How well do first-principles methods describe α-Ge3N4?

Bulk modulus. Calculations give 170.5 GPa with PET-OMAD-S (machine-learned potential), 161 GPa with MACE-MPA-0 (machine-learned potential), 187 GPa with r²SCAN+rVV10, 188 GPa with the RPA on the bulk modulus (on r²SCAN's orbitals), 174.1 GPa with GGA-PBEsol, 179.8 GPa with PET-MAD-S 1.6 (machine-learned potential) and 186 GPa with r²SCAN. Measurements give 178 GPa (α).

Density. Calculations give 5.212 g/cm³ with GGA-PBEsol, 5.25 g/cm³ with HSE, 5.075 g/cm³ with GGA-PBE, 5.27 g/cm³ with r²SCAN+rVV10, 5.317 g/cm³ with LDA and 5.24 g/cm³ with r²SCAN. In the lab it is 5.25 g/cm³ (α).

Lattice constant a. Calculations give 8.303 Å with GGA-PBE, 8.209 Å with HSE, 8.23 Å with GGA-PBEsol, 8.223 Å with r²SCAN and 8.172 Å with LDA. Measurements give 8.202 Å (α) and 8.196 Å (α).